{"formula": "Al6PAs2Sb3", "sg": "#156", "xc": "r2SCAN+D4", "volume [Å^3/atom]": 25.4}
{"formula": "ordered PbGe0.25Sn0.75", "sg": "#215", "xc": "DFT (PBEsol)", "min. optical phonon freq. at Γ (imag. as negative) [cm^-1]": 16.11}
{"formula": "dihafnium nitride", "sg": "#164", "xc": "DFT (PBEsol)", "electron-phonon resistivity at 300 K [micro-ohm cm]": 43.6}
{"formula": "Cs2TaSI5", "sg": "I4mm", "xc": "DFT-LDA", "formation energy [eV/atom]": -1.35}